rhombohedral Ta3W5 (space group R32) was studied in DFT-HSE06 (remark: doubtful: it includes the strain energy of another functional's geometry), where its energy of mixing from W and Ta in the Pm-3n structure equals -29.97 meV/atom.